First-principles data

## clean Rh(111) single-crystal surface, ordered monolayer of the phosphonic acid C11H23O3P (R-PO(OH)2 → RPO3H* + ½ H2, R = undec-10-enyl)
rev-vdW-DF2 results
remark: this kind of calculation missed its lab check
surface coverage that minimizes the energy per molecule (out of 3.22, 4.02 and 4.6): 4.02 molecules/nm²

## reaction [WO4]²⁻ + C9H7NO ⇌ [WO3(C9H6NO)(OH)]²⁻ in aqueous solution, ligand, in any protonation state: 8-hydroxyquinolinate
LC-ωPBE-D3(BJ)/SMD//B3LYP-D4 with no outer waters results
remark: not checked against measurements, and ωB97M-V/SMD's mean absolute error on binding constants is 9.3 log units
decadic logarithm of Keq at 25 °C: -2.0